At the r2SCAN+D3(BJ)-ATM level, Li<sub>3</sub>AlGa<sub>2</sub>S<sub>6</sub> (C2) shows a directionally averaged hole effective mass (harmonic mean) of 0.519 m₀.